First-principles data

Calculations on ZnAu2Cl4 in I-42m with DFT (PBEsol) (remark: without LO-TO splitting) yield a highest phonon wavenumber at q = 0 (without LO–TO splitting) of 287 cm⁻¹.
With r2SCAN+D3(BJ)-ATM, we obtain for ZrAgSn in I4mm (on the lattice of ZrAgAl) a basal-plane resistivity scaling figure of merit (ρ_0λ) of 10.52 10⁻¹⁶ Ω m² and a c-axis resistivity–mean free path product of 22.54 10⁻¹⁶ Ω m².